First-principles data

## single Sn atom adsorbed at a close-packed step of Cu(100)
transition-state theory on r2SCAN+rVV10 results
remark: this method missed its lab check on barriers
interlayer mass-transport rate per path, hopping mechanism, downward, at 25 °C: 0.0016 s⁻¹
interlayer mass-transport rate per path, hopping mechanism, downward, at 100 °C: 1.8 s⁻¹
interlayer mass-transport rate per path, hopping mechanism, downward, at 250 °C: 5400 s⁻¹
interlayer mass-transport rate per path, hopping mechanism, downward, at 400 °C: 450000 s⁻¹

## (110) CuCl surface, reaction Cu* + Cl* + HNMe2(g) → Cu vacancy + Cu(NMe2)(g) + HCl(g) at a top Cu atom (originally bonded to 3 Cl), 1.60 nm² slab cell
rev-vdW-DF2//r2SCAN+rVV10 results
remark: r2SCAN+rVV10 missed its lab check on which materials etch; the whole slab distorted, so it may not be the real surface
overall reaction energy per atom removed: 3.83 eV

## gaseous Mn(OH)(Me-amd)⁻, quintet, anion of: (N,N'-dimethylacetamidinato)(hydroxo)manganese
ωB97X-D3(BJ) results
Mn–O separation: 1.889 Å
distance from the Mn centre to the nearest ligand N atom: 2.063 Å
maximum centre-to-ligand Mn–N distance: 2.425 Å
angle between two Mn–N bonds: 59 °
minimum bond angle θ(N–Mn–O): 117 °
largest N–Mn–O bond angle: 176 °

## zinc monoxide [P63mc, hexagonal], substitutional Hg on the Zn site at a pure-screw threading dislocation (b = c), pure screw, b = [0001] along its own line, minimum-energy core found, single defect in a cell 10.4 Å long along the line
dielectric-dependent r2SCAN hybrid on r2SCAN geometries results
remark: the same calculation in r2SCAN missed its lab check in Si
dislocation binding energy of the defect with charge 0, positive if attractive: 1.30 eV

## hydroxylated β-Ga2O3(010), with 5.8 terminal OH and 5.8 bridging OH per nm², reaction O-H* + O-Ga(OH)2* → (O)2Ga(OH)* + H2O (condensation; following O-H* + GaMe3 → O-GaMe2* + CH4 and then O-GaMe2* + H2O → O-GaMe(OH)* + CH4 and then O-GaMe(OH)* + H2O → O-Ga(OH)2* + CH4; the grafted Ga is bonded to one O and one OH of the surface), 1.37 nm² cell
RPBE//r2SCAN+rVV10 results
remark: not checked against measurements; a higher saddle may lie on the way; may be largely strain; the path ends above the lowest product, and the step's own rise may be far lower
overall barrier height, largest energy difference between any state and a later, higher one, counting desorption: 1.10 eV

## the reaction AlH(Me-amd)* → Al(Me-amd)* + H* on Al/Ru-terminated RuAl(110), Me-amd: N,N'-dimethylacetamidinate
harmonic transition-state theory on rev-vdW-DF2 results
remark: this method missed its lab check on barriers
log10 of the rate constant of the forward reaction in s⁻¹ at 200 °C: 11.5
log10 of the rate constant of the forward reaction in s⁻¹ at 300 °C: 11.8
log10 of the rate constant of the forward reaction in s⁻¹ at 400 °C: 12.1

## free-standing wz-ZnO(10-10) (bulk space group P6_3mc, thickness of 6 cation layers), (2×1) surface supercell, unpassivated, 1 Ga_Zn + 1 N_O per 34 Å², dopants in the subsurface (second) cation layer
r2SCAN+rVV10 results
remark: this method missed its lab check
segregation energy of Ga from the film's middle, negative if favorable: -0.099 eV per Ga

## 1T-hafnium(IV) sulfide, point defect Pd(Hf), using elemental reference phases for the atomic chemical potentials
rev-vdW-DF2 with HSE06 band edges results
remark: not checked against measurements
defect formation energy with EF halfway between the VBM and CBM: 4.85 eV
favored charge state for the Fermi level at the gap center: 0.00 e

## bare Ni(111), surface Ni atom (bonded to H and 9 Ni, and to N of the adsorbate; 0.2 Å above the adsorbate-free surface's top heavy atom) beside the adsorbed product of the step N2H4 → NHNH2* + H* (N2H4 dissociates at a bond to H), coverage 1.20 per nm²
PBEsol ΔSCF on r2SCAN+rVV10 geometries results
remark: its calibration, in a metal, may not carry over; the product may have lower forms; about the mean of a spin-split line
binding energy of the Ni 2p3/2 photoemission line (zero at the Fermi level, calibrated using one measured line): 852.24 eV

## the gas-phase ligand exchange TaH3Cp2 + Zn(C2H5)2 → TaH2(C2H5)Cp2 + ZnH(C2H5)
transition-state theory with Eckart tunneling on ωB97M-V//ωB97X-D3(BJ) results
remark: not checked against measurements; part of the path wasn't followed, so the barrier may be higher
log10 rate constant (cm3 molecule-1 s-1, 100 °C, high-P limit): -29.0
log10 rate constant (cm3 molecule-1 s-1, 200 °C, high-P limit): -26.3
log10 rate constant (cm3 molecule-1 s-1, 300 °C, high-P limit): -24.5
log10 rate constant (cm3 molecule-1 s-1, 400 °C, high-P limit): -23.3

## gas-phase addition MoO2Cl2 + SiH3N(CH3)2 → MoO(N(CH3)2)(SiH3O)Cl2
ωB97X-D3(BJ) results
q_Hirshfeld(Mo) in the first reactant: 0.89 e
d(Si–N) of the reacting bond in the second reactant: 1.72 Å
Mayer bond order of the reacting Si-N bond in the second reactant: 1.11
q(Si) (Hirshfeld, second reactant): 0.34 e

## adsorbate-free W(110), C atom (in C2H4; bonded to 2 H and C, and to 2 W of the surface) of the adsorbed product of the step Et* → CH2=CH2* + H* (earlier: Et is adsorbed alone), coverage 0.88 × 10¹⁴ cm⁻²
RPBE ΔSCF on r2SCAN+rVV10 geometries results
remark: not checked against measurements; the product may have lower forms
EB(C 1s) + Φ(adsorbate-free surface) − EB(C 1s, C bonded to 3 H and C in C2H6 gas): -1.82 eV

## Ge vacancy near the SiO2/Si0.5Ge0.5(001) interface (Si0.5Ge0.5 strained to Si), d = 6.4 Å into Si0.5Ge0.5, interface 1, 2 Ge + 2 Si neighbours bonded to the site, EF at VBM of Si0.5Ge0.5, Ge reference
HSE06 results
remark: one site in one model; a nearby site is lower; a lower state of another sort isn't counted; not checked against measurements
E_f (q = +1): 3.81 eV
E_f (q = 0): 3.44 eV
E_f (q = -1): 3.63 eV
E_f (q = -2): 4.13 eV

## trimolybdenum silicide [Pm-3n, cubic], S diffusing interstitially, at 1 bar S2, assuming a dilute solution and no compound formation
r2SCAN+rVV10 + harmonic transition-state theory on rescaled r2SCAN geometries and vibrations results
remark: not checked against measurements
log10 permeability in atoms/(m·s) at 100 °C: -55.4
log10 permeability in atoms/(m·s) at 400 °C: -22.7
log10 permeability in atoms/(m·s) at 800 °C: -7.5

## NbI5 adsorbed on the N(CH3)2-precovered Si-terminated NbSi2(10-12) surface (3.3 N(CH3)2/nm²), slab cell with a surface area of 1.53 nm²
optB88-vdW//rev-vdW-DF2 results
remark: the same calculation in rev-vdW-DF2 missed its lab check on clean surfaces; the search may have missed a lower arrangement of the layer
adsorption energy, with more negative values meaning stronger binding: -2.58 eV

## Al(CH3CH(CH2)CH3)3Cl* on Al-terminated Ni2Al3(10-11)
optB88-vdW//rev-vdW-DF2 results
remark: the same calculation in rev-vdW-DF2 missed its lab check
formation energy w.r.t. Al(s) + CH4(g) + HCl(g) + H2(g): 3.96 eV